Task: estimate the an independent-particle absorption spectrum (r2SCAN+rVV10, shifted to HSE06's gap) result for K2NiF4-type Cs2CdCl4 (space group I4/mmm).
Answer: birefringence at 589 nm 0.008, refractive index at 589 nm 1.72 and computed height of the onset of absorption above the band gap 0.54 eV

Task: estimate the an independent-particle absorption spectrum (r2SCAN, shifted to HSE06's gap) result for K4TaSe4F (space group #215).
Answer: birefringence at 589 nm 0.000, refractive index at 589 nm 2.07 and computed height of the onset of absorption above the band gap 0.13 eV

Q: What does an independent-particle absorption spectrum (r2SCAN+rVV10, shifted to HSE06's gap) give for BSeF (space group Amm2)?
A: The birefringence at 589 nm is 0.904, the refractive index at 589 nm is 2.05 and the computed height of the onset of absorption above the band gap is 0.46 eV.

Q: What does an independent-particle absorption spectrum (r2SCAN, shifted to HSE06's gap) give for Nb2Sb3O8(BO3) (space group #2)?
A: The birefringence at 589 nm is 0.060, the refractive index at 589 nm is 2.27 and the computed height of the onset of absorption above the band gap is 0.20 eV.